| Formula | Symmetry | System | Functional | Remark | Result | expt. |
|---|---|---|---|---|---|---|
| ordered MgSe0.5Te0.5 | R3m, no. 160 | -2.4% biaxial strain parallel to (0001) | HSE06 | - | theoretical lowest direct bandgap 2.502 eV; E_strain 8.682 meV atom⁻¹; mean in-plane stress σ_∥ (positive = tensile) -1.959 GPa | - |
| Rb3NbSeTe3 | R3m, no. 160 | +2.4% biaxial strain parallel to (0001), zero out-of-plane strain | evGW0@r²SCAN | - | theoretical lowest direct bandgap 3.018 eV | - |
| ordered Rb2S0.5Se0.5 | P4/mmm, no. 123 | - | HSE06 | - | theoretical lowest direct bandgap 2.788 eV | - |
| CaCdHgF6 | Imm2, no. 44 | - | r²SCAN | - | theoretical lowest direct bandgap 3.195 eV | - |
| zinc-blende GaN | F-43m | -1% biaxial strain in the (110) plane | PBEsol | - | theoretical lowest direct bandgap 1.784 eV | unstrained GaN (cubic, F-43m): band gap 3.3 eV |
| Mg5ZnO6 | P-6m2, no. 187 | +2% biaxial strain parallel to (11-20), zero out-of-plane strain | DD-r²SCANH | - | theoretical lowest direct bandgap 5.882 eV | - |
| Cs2GaCl5 | I4mm, no. 107 | - | HLE16 | - | theoretical lowest direct bandgap 4.296 eV | - |
| Pb2CdSnS4 | R3m, no. 160 | in the unit cell of Pb2CdSnSe4 | HSE06 | doubtful: a control may not isolate what it is meant to, or may not be quite as described | theoretical lowest direct bandgap 1.340 eV | - |